Simulation summary

the study of doping limits (r2SCAN+rVV10, against HSE06's band edges) predicts that 1T-titanium disulfide has an n-type Fermi-level limit below E_C of -0.88 eV.